Simulation summary

Compound; Symmetry; Method; Result
NSc3Te3; P21/c; r2SCAN shifted to the HSE06 gap; "refractive index at long wavelengths 3.24; electronic permittivity 10.5; refractive index at 589 nm 3.91; birefringence at long wavelengths 0.251; birefringence at 589 nm 0.410; onset of direct absorption at 1 per μm 1.55 eV"
GeHfIr; P-62m; r2SCAN; "mean Bader charge (Hf) 1.83 e; mean Bader charge (Ir) -1.73 e; mean Bader charge (Ge) -0.09 e"
AuGeTe4; C2/m; r2SCAN+rVV10; volume 26.5 Å³ per atom
C1b AuMnSn; -; r2SCAN; "plasma frequency 5.89 eV; rms Fermi velocity 10.1 ×10⁵ m/s; resistivity times mean free path 15.2 ×10⁻¹⁶ Ω m²; spin polarisation of current 76 %"
FeNi9Ti2; P4/mmm; r2SCAN; "electrons per atom (filled shells, Ti 3d) 3.0; band centre from the Fermi level (filled shells, Ti 3d) -2.91 eV; electrons per atom (filled shells, Fe 3d) 6.5; band centre from the Fermi level (filled shells, Fe 3d) -3.90 eV; electrons per atom (filled shells, Ni 3d) 8.8; band centre from the Fermi level (filled shells, Ni 3d) -2.30 eV"
In5SnSr6; Cmmm; r2SCAN; "colour CIELAB (L*) 79; colour CIELAB (a*) 8; colour CIELAB (b*) -3; colour CIELAB (C*) 8"
Ba6Nb4O18Sn; R-3m; r2SCAN; r2SCAN gap without the coupling 3.77 eV
Y2UPuO8; Pmmm; r2SCAN+U; "mean Bader charge (Y) 2.27 e; mean Bader charge (U) 3.01 e; mean Bader charge (Pu) 2.51 e; mean Bader charge (O) -1.26 e"
Ge3PdY; P2/m; r2SCAN; volume 19.6 Å³ per atom
Cu12Sc; I4/mmm; r2SCAN; volume 12.5 Å³ per atom
AlInZr; I41/amd; r2SCAN; "permittivity at 633 nm (ε1) 3.3; permittivity at 633 nm (ε2) 21"
Cu6GaZn2; C2/m; r2SCAN; "electrons per atom (filled shells, Ga 4p) 3.2; band centre from the Fermi level (filled shells, Ga 4p) -4.13 eV"